Task: estimate the r2SCAN result for Al6GaP7 (space group #160) (fixed InAl6P7 cell).
Answer: calculated minimum direct energy gap 2.474 eV

Task: estimate the r²SCANh result for calcium hexafluorotitanate (CaTiF6) (space group #225) (+2% (001) biaxial strain).
Answer: calculated minimum direct energy gap 6.422 eV